Calculated properties

P on Si's site with added H near the interface of SiO2 on Si(001) (model 3), 7.7 Å into the Si from interface 1 / TASK (remark: one site in one model; a metastable level in HSE06; the passivant doesn't stay bonded at the defect; its depth differs with its charge; the same calculation in HSE06 missed its lab check) / trap energy ET − EV for the +2/+1 transition, referenced to the Si valence band: 0.13 eV
interstitial H near the interface of HfO2/SiO2 on Si(001) (model 2), 0.6 Å into the Si from interface 4, the lower (001) face of Si against SiO2, bonded to 1 O at charge +1, bonded to 1 Hf + 1 Si at charge -1 / HSE06 (remark: one site in one model; one charge is only metastable; its depth differs with its charge; this method missed its lab check) / trap energy ET − EV for the +1/0 transition, referenced to the Si valence band: 1.83 eV / trap level depth Ec − Et for the +1/0 transition, relative to Ec of silicon: -0.70 eV / thermodynamic transition level ε(+1/0) relative to the valence band maximum of amorphous HfO₂: 4.57 eV / (+1/0) charge transition level below the CBM of amorphous HfO₂: 0.99 eV / thermodynamic transition level ε(+1/0) relative to the valence band maximum of amorphous SiO₂: 5.54 eV / (+1/0) charge transition level below the CBM of amorphous SiO₂: 1.93 eV
Si₄O₅N₂ on (001) silicon, Si dangling bond (backed by three Si, a centre of the Pb family) with added O near the interface, 0.9 angstroms inside the silicon from interface 1 / HISS (remark: one site in one model; a lower structure may be missing; the passivant also bonds to other atoms; its rebonding leaves an atom further out short of a bond; the same calculation in HSE06 missed its lab check) / trap energy ET − EV for the +1/0 transition, referenced to the Si valence band: 0.33 eV / trap energy ET − EV for the 0/-1 transition, referenced to the Si valence band: 1.37 eV
a Si vacancy near the interface of Hf0.5Zr0.5O2/SiO2 on Si(001), 7.2 Å into the Si from interface 1, the upper (001) face of Si against SiO2, at a site bonded to 4 Si / HISS (remark: one site in one model; the defect moves or rebonds away from this site; the same calculation in HSE06 missed its lab check) / trap energy ET − EV for the -1/-2 transition, referenced to the Si valence band: 1.34 eV
P substituting for Si near the interface between Si₂N₂O and Si(001), 3.5 angstroms inside the silicon from interface 1 / HSE06 (remark: one site in one model; one charge is only metastable; includes a wider rearrangement of the stack; an unsure charge correction; this method missed its lab check) / trap energy ET − EV for the +1/0 transition, referenced to the Si valence band: 1.75 eV
V_Si plus added H close to the interface between HfO₂ and Si(001), depth 3.1 Å in the Si, upper (001) face against HfO₂, interface 1 / TASK (remark: one site in one model; a metastable level in HSE06; the same calculation in HSE06 missed its lab check) / trap energy ET − EV for the 0/-1 transition, referenced to the Si valence band: 0.62 eV
H_i in the interfacial region of Al₂O₃ on Si(001), 7.9 Å deep on the Si side of interface 2, lower Si(001)/Al₂O₃, 2 Si bonds at q = +1, 1 Si bonds at q = -1 / r²SCAN (remark: one site in one model; a metastable level in HSE06; the same calculation in HSE06 missed its lab check) / trap energy ET − EV for the 0/-1 transition, referenced to the Si valence band: 0.54 eV
an N vacancy with added OH near the interface of Si3N4 on Si(001), 0.1 Å into the Si from interface 1 / HISS (remark: one site in one model; a metastable level in HSE06; the passivant doesn't stay bonded at the defect; the same calculation in HSE06 missed its lab check) / trap energy ET − EV for the +2/+1 transition, referenced to the Si valence band: 0.44 eV